Computed values

1. AgCu2I4 [P-42m], +2% biaxial strain parallel to (110): HSE density of states within about 0.2 eV of the Fermi level 0.586 states/eV per atom